compound	space group	theory	result
YbFe4Al8	No. 139	r2SCAN meta-GGA	electrons per atom (filled shells, Al 3p) 2.2; band centre from the Fermi level (filled shells, Al 3p) -3.79 eV
TiTa2Nb6	C2/m	r2SCAN meta-GGA	nearest neighbours (Nb–Nb) 2.77 Å; nearest neighbours (Ta–Nb) 2.84 Å; nearest neighbours (Ti–Nb) 2.85 Å